{"formula": "2H-carborundum", "case": "started as wurtzite", "xc": "non-SCC DFTB (tight binding)", "energy per atom referenced to form 1 in space group P63mc [meV/atom]": 8.11}
{"formula": "zinc monosulfide (ZnS)", "sg": "#194", "xc": "DFT (r2SCAN)", "remark": "doubtful: it includes the strain energy of another functional's geometry", "energy per atom referenced to form 1 in space group P63mc [meV/atom]": 320.8}